1. orthorhombic arsenic(II) sulfide (AsS) in No. 60, F interstitial (F$_{\mathrm{i}}$): r2SCAN+rVV10, against HSE06's band edges defect's donor level, below the conduction-band bottom 0.57 eV, defect's acceptor level, above the valence-band top 0.64 eV, defect's deepest level, from the nearer band edge 0.57 eV
2. CaMn2Bi2 in P21/m: HSE06 calculated least direct gap 0.55 eV
3. triclinic Al$_{7}$RuW$_{12}$O$_{48}$ in No. 1: HSE06 calculated band gap 2.19 eV
4. orthorhombic CaMoO$_{3}$ in No. 62: r2SCAN+U+rVV10 shear modulus 84 GPa, Young's modulus 218 GPa
5. TaGe in P213: PBEsol shear modulus 99 GPa, Young's modulus 253 GPa
6. orthorhombic CuHf$_{6}$N$_{4}$ in No. 63: r2SCAN volume 13.5 Å³/atom
7. orthorhombic Sr$_{3}$GaP$_{3}$ in No. 64, face: (2 0 1): r2SCAN+rVV10, with faces that a learned potential relaxed and DFT didn't formation energy of a 5 nm particle, from slabs that a learned potential relaxed and DFT didn't -1.044 eV per atom
8. tetragonal MgPd$_{4}$Au$_{4}$ in No. 139: r2SCAN volume 16.1 Å³/atom
9. tetragonal FeCo$_{4}$Al$_{3}$ in No. 123: r2SCAN (remark: the magnetic order is undecided) largest atomic moment 3.03 μB, magnetisation 0.70 T, size of the spin polarisation at Fermi level 45 %, lead of parallel spins over the best other order 0.0 meV per magnetic atom
10. tetragonal Ga$_{4}$GeSb$_{2}$Te in No. 82: HSE06 calculated band gap 0.89 eV
11. hexagonal Rb$_{3}$K$_{3}$Se$_{2}$S$_{4}$ in No. 189: r2SCAN+rVV10 depth of the self-trapped hole's level 0.88 eV, hole self-trapping energy 0.335 eV
12. CsK2Au3Sb2 in R-3m, interstitial Na: the study of a defect (r2SCAN+rVV10, against HSE06's band edges) defect's formation energy in mid-gap, under the growth that favours it 0.58 eV, interstitial's formation energy in mid-gap, from its element 0.05 eV
13. åkermanite-type Sr$_{2}$CuSi$_{2}$O$_{7}$: r2SCAN bulk modulus 96 GPa
14. AlB2-type chromium diboride in No. 191, (11-23)-oriented surface: r2SCAN surface energy 2.55 J/m2
15. orthorhombic Ti$_{5}$VRh$_{6}$ in No. 71, neutral Rh vacancy (Vac$_{\mathrm{Rh}}$): r2SCAN change of the net moment by a vacancy 0.60 μB
16. CePd₂Zn₉ in I4₁/amd, #141, neutral vacancy on the zinc sublattice (VZn): r2SCAN change of the net moment by a vacancy 0.04 μB
17. MgTi35 in P-6m2: LDA net moment 0.00 μB/atom
18. In7VSe20 in P1, no spin: r2SCAN+rVV10 energy of formation -0.41 eV/atom
19. monoclinic Zn$_{17}$CrW$_{18}$N$_{36}$ in No. 12: r2SCAN bulk modulus 286 GPa
20. orthorhombic calcium bismuth tantalate (CaBi$_{2}$Ta$_{2}$O$_{9}$) in No. 36: QSGW with the vertex band gap by QSGW with the vertex 5.43 eV, least direct gap by QSGW with the vertex 5.46 eV
21. orthorhombic Ca$_{3}$Ag$_{3}$In$_{8}$ in No. 71, (013)-oriented surface: r2SCAN surface energy 0.76 J/m2
22. chalcopyrite silver indium disulfide, Ag-site Cu (Cu$_{\mathrm{Ag}}$): the study of a defect (r2SCAN, along one configuration coordinate) width of the defect's emission band at half its height, at 300 K 0.22 eV, defect's Huang-Rhys factor 7.9
23. monoclinic Sr$_{2}$TaN$_{3}$ in No. 15: a search for hops corrected in HSE06 (with a learned potential, which alone relaxed some or all structures) migration barrier for interstitial Cu along the easiest path, by HSE06 1.222 eV
24. triclinic Ti$_{5}$O$_{8}$ in No. 1, (1-11)-oriented surface: r2SCAN surface energy 1.23 J/m2
25. monoclinic Tl$_{3}$AgTe$_{2}$ in No. 14: HSE06 calculated least direct gap 1.14 eV
26. tetragonal ordered Mg$_{0.5}$Zn$_{0.5}$SnAs$_{2}$ in No. 82: r2SCAN net moment 0.00 μB/atom
27. monoclinic Gd$_{2}$GeB$_{2}$O$_{8}$ in No. 14: r2SCAN (remark: the magnetic order is undecided) net moment 0.00 μB/atom
28. tetragonal ThIr$_{2}$Si$_{2}$ in No. 139, (104)-oriented surface: r2SCAN surface energy 1.75 J/m2
29. trigonal Zn$_{2}$TaN$_{3}$ in No. 157: HSE06 calculated least direct gap 2.89 eV, density 7.61 g/cm³
30. CsSc3Te4 in P63/mmc: a learned potential, on slabs that it relaxed and DFT didn't mean surface energy of the equilibrium shape, from slabs that a learned potential relaxed and DFT didn't 0.58 J/m², share of the equilibrium shape on its main form of face, from slabs that a learned potential relaxed and DFT didn't 31 %, flatness of the equilibrium shape, from slabs that a learned potential relaxed and DFT didn't 1.282, elongation of the equilibrium shape, from slabs that a learned potential relaxed and DFT didn't 1, sphericity of the equilibrium shape, from slabs that a learned potential relaxed and DFT didn't 0.94
31. monoclinic Pt$_{6}$Cu$_{5}$In in No. 12, slab: large: RPBE (remark: +3.98 eV and +3.38 eV on other faces) adsorption energy of OOH by RPBE 3.95 eV
32. monoclinic ordered Mg$_{0.5}$Cd$_{0.25}$Zn$_{0.25}$Se$_{0.0625}$S$_{0.9375}$ in No. 8: r2SCANh volume 22.6 Å³/atom